LAK on r2SCAN geometries predicts that an O atom (bonded to 1 In, 1 Ga and 2 Zn; 3.50 Å from the defect) at an O vacancy holding one H (charge -1; as H on metal; the missing O was bonded to 1 Ga and 3 Zn; nearest metals Zn at 1.8 Å, Zn at 1.9 Å, Zn at 2.0 Å, Ga at 3.0 Å and In at 3.3 Å) in amorphous-phase InGaZnO4 (remark: such values missed their lab check; a learned potential made the glass; it may ionize in a larger cell; metals trap two of the electrons, and in HSE06 such forms are almost never as stable as charge +1) has a ¹⁷O quadrupolar coupling constant C_Q of -2.24 MHz.